Computed values

When the point defect Ge(Al) in Pt₂CuAl (space group P4/mmm) (substitution level 1/8) is calculated with BLYP (remark: doubtful: it includes the strain energy of another functional's geometry), the energy of substitution is 2.30 eV.
When Y substituting for Mg (site 1 of 2) in MgZn2O3 (space group Cm) (1 in 6) is calculated with MACE-MPA-0 (machine-learned potential), the energy of substitution is -0.69 eV.
We ran DFT-PBEsol on the point defect Sb(Sn) in SnSi₃C₂Ge₂ (space group P3m1) (substitution level 1/4) and found that its energy of substitution is 1.39 eV.
We ran rev-vdW-DF2 on Ag substituting for Pd in MnP-type PdSi (space group Pnma) (1 in 16) (remark: doubtful: it includes the strain energy of another functional's geometry) and found that its energy of substitution is 1.94 eV.
When the point defect F(O) (next to 3 In and 1 Zn) in InGaZnO₄ (space group R3m) (substitution level 1/16) is calculated with SevenNet-0 (machine-learned potential), the energy of substitution is -0.14 eV.
When the point defect Zn(Al) in SiAl₂ (space group I4/mmm) (substitution level 1/18) is calculated with DFT (LDA) (remark: doubtful: it includes the strain energy of another functional's geometry), the energy of substitution is 0.24 eV.
When vanadium substituting for W in TaW₂Mo₂N₅ (space group P-6m2) (substitution level 1/8) is calculated with DFT-r2SCAN, the energy of substitution is -2.81 eV.
When the point defect Cl(O) (site 2 of 3) in thortveitite-type Cd₂As₂O₇ (substitution level 1/21) is calculated with PBE+D3(BJ) (remark: doubtful: it includes the strain energy of another functional's geometry), the energy of substitution is 1.69 eV.
We ran DFT-PBE on vanadium substituting for Ta in TaWS₄ (space group P-6m2) (substitution level 1/4) (remark: doubtful: it includes the strain energy of another functional's geometry) and found that its energy of substitution is 0.43 eV.
We ran PET-MAD-S 1.6 (machine-learned potential) on the point defect Zr(Na) in NaCuAs (space group P6₃/mmc) (substitution level 1/8) and found that its energy of substitution is -2.15 eV.
When the point defect Re(Mo) in MgCu2-type HfMo₂ (substitution level 1/16) is calculated with revPBE (remark: doubtful: it includes the strain energy of another functional's geometry), the energy of substitution is -0.50 eV.
When the point defect Cd(Hg) in HgSe (space group P3₂21) (substitution level 1/12) is calculated with WC (remark: doubtful: it includes the strain energy of another functional's geometry), the energy of substitution is -0.72 eV.
We ran DFT (LDA) on the point defect W(Mo) (site 1 of 3) in TiMoN₂ (space group P-6) (substitution level 1/9) (remark: doubtful: it includes the strain energy of another functional's geometry) and found that its energy of substitution is 0.07 eV.
When the point defect In(Al) (site 1 of 5) in Al₅PAs₄ (space group R3m) (substitution level 1/15) is calculated with DFT-PBE (remark: doubtful: it includes the strain energy of another functional's geometry), the energy of substitution is 0.68 eV.
When Ag substituting for Pt in L12 PtNi3 (space group Pm-3m) (1 in 8) is calculated with PW91 (remark: doubtful: it includes the strain energy of another functional's geometry), the energy of substitution is 1.18 eV.
When Ge substituting for Al (site 2 of 4) in InGaAl2N4 (space group Cm) (1 in 8) is calculated with SevenNet-l3i5+D3(BJ) (machine-learned potential), the energy of substitution is 2.89 eV.
When the point defect Mo(Ti) in L12 TiCo₃ (space group Pm-3m) (substitution level 1/8) is calculated with DFT-PBEsol, the energy of substitution is 0.39 eV.
When the point defect Ag(Pt) (11-fold site) in Pt₂Si (space group P31m) (substitution level 1/18) is calculated with DFT-PBEsol, the energy of substitution is 0.36 eV.
When the point defect Al(Ge) in α-cristobalite GeO₂ (substitution level 1/8) is calculated with PBEsol+D3(BJ), the energy of substitution is -0.88 eV.
When the point defect Cl(O) (site 3 of 4) in SrCaIr₃O₈ (space group R3m) (substitution level 1/16) is calculated with SevenNet-l3i5 (machine-learned potential), the energy of substitution is 2.03 eV.
When the point defect Nb(Ta) in bcc Ta (substitution level 1/32) is calculated with DFT-PBE (remark: doubtful: it includes the strain energy of another functional's geometry), the energy of substitution is 0.03 eV.
When the point defect Nb(W) (site 2 of 3) in WMoSi₄ (space group P2) (substitution level 1/6) is calculated with DFT-PBE (remark: doubtful: it includes the strain energy of another functional's geometry), the energy of substitution is -0.93 eV.
When Sb substituting for Sn in hexagonal diamond Sn (space group P63/mmc) (1 in 36) is calculated with DFT (LDA) (remark: doubtful: it includes the strain energy of another functional's geometry), the energy of substitution is 0.51 eV.
When the point defect As(Ge) (site 2 of 4) in SnSi₃Ge₄ (space group P3m1) (substitution level 1/16) is calculated with DFT-r2SCAN (remark: doubtful: it includes the strain energy of another functional's geometry), the energy of substitution is 0.03 eV.